Simulation summary

Crystal	Case	Method	Remark	Isotropic component of the ⁶⁹Ga hyperfine coupling tensor [MHz]	Principal value of A(⁶⁹Ga) with the smallest magnitude [MHz]	Intermediate-magnitude principal value of the ⁶⁹Ga hyperfine tensor [MHz]	⁶⁹Ga hyperfine tensor eigenvalue of greatest magnitude [MHz]
amorphous Ga-Zn oxide (Ga:Zn = 5:1)	Ga atom (neighbours O at 1.87, 1.88 and 1.90 Å; nearest metal Ga at 2.86 Å; 1.7 Å from the defect) with the most spin in its sphere at an O vacancy with one H 2.9 Å away (charge 0; as H on metal; the missing O was bonded to 3 Ga; the metals nearest to the vacant site are Ga at 1.7 Å, Ga at 1.8 Å, Ga at 2.2 Å, Ga at 3.4 Å and Ga at 3.4 Å)	HSE06 on r2SCAN geometries	not checked against measurements; a learned potential made the glass; this method's Ga and In couplings were 30 to 70% too small in two measured radicals; the isotropic part lacks core polarization; this form is never the stable one in HSE06	2379	2306	2308	2522